r²SCAN run on Ge3Si [Pmma], +3% biaxial strain in the (010) plane finished: calculated E_gap = 0.0 eV
PBEsol+D3 run on Cs1 Cu1 K4 O2 Se1 [P4/mmm] finished: calculated E_gap = 1.2 eV
vdW-DF2 run on C1 N1 Nb2 Ru2 [Pm], in the Mo2Ru2CN lattice finished: calculated E_gap = 0.0 eV
HSE06+D3(BJ) run on Ge1 Lu1 Te3 [P-31m] finished: calculated E_gap = 0.9 eV